First-principles data

compound	system	functional	remark	base-10 logarithm of the forward reaction rate constant (s⁻¹) from the adsorbed complex at 100 °C	base-10 logarithm of the forward reaction rate constant (s⁻¹) from the adsorbed complex at 200 °C	base-10 logarithm of the forward reaction rate constant (s⁻¹) from the adsorbed complex at 300 °C	base-10 logarithm of the forward reaction rate constant (s⁻¹) from the adsorbed complex at 400 °C
SiO$_2$(101) (α-cristobalite, 4.9 single silanols/nm²)	reaction O-InMe2* + H → O-InMe* + CH4 (ligand's removal by a hydrogen atom; following O-H* + InMe3 → O-InMe2* + CH4; the grafted In is bonded to one O and one OH of the surface), 1.63 nm² surface cell	transition-state theory on HSE06-D3(BJ)//r²SCAN+rVV10	not checked against measurements; a lower path may exist; an electron probably moves, or a bond changes, on adsorption; the surface has already gained unpaired spins	10.4	10.8	11.1	11.3